First-principles data

Formula; Space group; System; Functional; Remark; Result
fluorite-type CoSi2; Fm-3m; Ge substituting for Si, 1 in 16; revPBE; -; DOS within ~0.4 eV of E_F 0.366 states/eV per atom
wurtzite AlP; P63mc; (10-10) surface, 6.7 Å film; LAK; -; ionization potential 6.14 eV
Ca1 F4 Hg1; Cmmm; -; PBE+D3; -; theoretical E_g 2.91 eV
CdZnSSe; P3m1; Sb substituting for Se (next to 1 Cd and 3 Zn), 1 in 8; DFT-LDA; doubtful: the moment doesn't fit the electron count, so bands are partly filled on this k-mesh; "net spin magnetization integrated over the cell 0.559 μB; maximum site-projected spin moment 0.113 μB"
Br1 H1 Sr1; P4/nmm; (100) surface, 10.5 Å film; PBE+D3; doubtful: it includes the strain energy of another functional's geometry; surface energy σ 0.61 J/m2
Ge1 Si5 W3; Fmm2; neutral Si vacancy (next to 1 Ge, 4 Si and 5 W), 27-atom cell; GGA-PBEsol; -; "average outward relaxation of the first-neighbor shell around the defect -0.013 Å; largest atomic shift in the host crystal 0.143 Å"
Ge3 Ta5; Fmmm; Ge-site In (9-fold site), 1 in 12; GGA-PBE; -; ΔE_sub 2.15 eV
Al1 Ga1 In1 P3; Cm; (010) surface, 3.9 Å film; GGA-PBEsol; -; surface energy σ 0.68 J/m2
Ag3 Cu4 Pt1; R3m; (11-20) surface, 5.4 Å film; r²SCAN; -; DOS within ~0.2 eV of E_F 0.354 states/eV per atom
Ga2Al3P2As3; Imm2; (100) surface, 4.0 Å film; GGA-PBEsol; -; ionization potential 5.76 eV
ordered Hf0.25Ti0.75N; R-3m; -; GGA-PBEsol; -; DOS within ~0.4 eV of E_F 0.383 states/eV per atom
Co2 Ge2 La1; I4/mmm; (101) surface, 11.4 Å film; r²SCAN; -; DOS within ~0.2 eV of E_F 0.838 states/eV per atom
Ge1 O6 Si2; C2; Si-site B, 12.5% B; PBE+D3(BJ); -; "net spin magnetization integrated over the cell 1 μB; maximum site-projected spin moment 0.151 μB"
Sr2PdO3; Immm; -; HSE; -; theoretical E_g 1.86 eV
γ-TiAl; P4/mmm; (101) surface, 9.2 Å film; DFT-LDA; doubtful: it includes the strain energy of another functional's geometry; surface energy σ 1.97 J/m2
O2 Ti1; P6422; neutral O vacancy, 27-atom cell, O-rich; SevenNet-0 (machine-learned potential); -; formation enthalpy 6.21 eV
B11 TiCu; -; (001) surface, 11.8 Å film; GGA-PBEsol; -; DOS within ~0.2 eV of E_F 1.148 states/eV per atom
As2 In6 P3 Sb1; P31m; In-site Fe (next to 2 As, 1 P and 1 Sb), 1 in 18; PET-OMat-S (machine-learned potential); -; ΔE_sub 1.37 eV
Ge4 Si5 Sn3; P3m1; neutral Si vacancy (site 2 of 5), 36-atom cell, from the pure elements; GGA-PBE; -; formation enthalpy 0.94 eV
2H-SnS2; -; -; PBE+D3(BJ); -; volume per atom 22.6 Å3/atom
Mo2 Si6 W1; C222; -; GGA-PBEsol; doubtful; "shear modulus (VRH average) 157.8 GPa; E_Hill 382.7 GPa; isotropic Poisson ratio (VRH) 0.212; polycrystalline longitudinal elastic wave velocity v_l 7.584 km/s; transverse acoustic velocity v_T in polycrystalline form 4.582 km/s; θ_D from elastic constants 635.6 K"
Ni1 Pd1 Si2; Pmn21; (100) surface, 8.5 Å film; PET-OMat-S (machine-learned potential); -; surface energy σ 1.36 J/m2
TaWS3Se; P3m1; neutral S-on-Se antisite, 24-atom cell; PBE+D3(BJ); -; "average outward relaxation of the first-neighbor shell around the defect -0.023 Å; largest atomic shift in the host crystal 0.023 Å"
Hf3 Si8 Ta1 Ti4; Pm; Si-site Al (site 8 of 8), 12.5% Al; GGA-PBE; -; DOS within ~0.4 eV of E_F 0.393 states/eV per atom